Simulation summary

tetragonal Cu2ZnHfS4 (I-42m), +0.8% (001) biaxial strain by GGA-PBEsol (remark: doubtful) → low-frequency dielectric constant 11.2
orthorhombic RbSc2Cl7 (Cmmm), -1.5% (001) biaxial strain by r²SCAN+D3(BJ) → low-frequency dielectric constant 11.4
monoclinic CsKIn2O2 (Cm) by r²SCAN → low-frequency dielectric constant 10.6
tetragonal CaZnGeS4 (I-4) by GGA-PBEsol → low-frequency dielectric constant 12.0
trigonal CsLuS2O8 (P-3m1) by GGA-PBEsol → low-frequency dielectric constant 7.0
monoclinic Y4N2BrCl5 (Cm) by r²SCAN → low-frequency dielectric constant 8.3
Bi2SO6 (C2/c) by GGA-PBEsol → low-frequency dielectric constant 38.0
cubic Ba2TlVO6 (Fm-3m) by GGA-PBEsol → low-frequency dielectric constant 87.0
K2MgH3F (Immm), at 4.5 GPa by r²SCAN → low-frequency dielectric constant 5.9
rhombohedral BaLa2SnO6 (R3), uniaxial [0001] strain of -3% by r²SCAN → low-frequency dielectric constant 18.1
trigonal AlSiCN (P3m1) by GGA-PBEsol → low-frequency dielectric constant 10.0
trigonal KLuSe2 (P-3m1), -1% (10-10) biaxial strain by GGA-PBEsol → low-frequency dielectric constant 12.6
In2Ga2S2TeSe (Pm) by GGA-PBEsol (remark: doubtful) → low-frequency dielectric constant 18.9
LuFCl2 (C2/c) by GGA-PBEsol → low-frequency dielectric constant 11.0
SrHfV2O8 (C2/m), -1.5% uniaxial strain along [001] by r²SCAN → low-frequency dielectric constant 12.8
cubic K2HfTeO6 (Fm-3m) by LDA+U → low-frequency dielectric constant 16.3